First-principles data

When Ag1 In1 O1 S1 (P2/m) is calculated with HSE06 hybrid DFT (remark: doubtful: the cell and its end members may not have kept one structure), the alloy formation enthalpy from the R-3m parent compounds AgInO2 and AgInS2 is 121.8 meV/atom.

We ran SevenNet-l3i5 (machine-learned potential) on Ag2In2S3O (Pm) (remark: doubtful: the cell and its end members may not have kept one structure) and found that its alloy formation enthalpy from the R-3m parent compounds AgInO2 and AgInS2 is 42.47 meV/atom.